Compound & Space group & Case & Functional & Result \\
\hline
Mg$_{2}$Sn$_{2}$GeO$_{8}$ & C2/m & (100) facet, 10.0 Å film & MACE-MPA-0 (machine-learned potential) & surface energy 0.72 J m⁻² \\
Ga4Al3As7 & Imm2 & Si substituting for As (site 4 of 7), 1 in 14 & r2SCAN & calculated largest gap near E$_{F}$ 1.308 eV; calculated electronic gap between occupied and empty levels 0.000 eV \\